Computed values

- amorphous SiO2 with 4.1 OH per nm², C atom (in a molecule with no bond to the surface; bonded to 2 H and 2 C; 0.4 Å above the adsorbate-free surface's top heavy atom; one of 3 alike) of intact adsorbed HexSH, coverage 0.69 per nm²: HSE06 ΔSCF on r²SCAN+rVV10 geometries (remark: its lab check passed, but had no case like this; one small patch, and a learned potential made the glass; the surface is metastable, as it has a lower form) E<sub>B</sub>(C 1s) (adsorbate-free surface E<sub>vac</sub> = 0, calibrated to one experimental line) 289.61 eV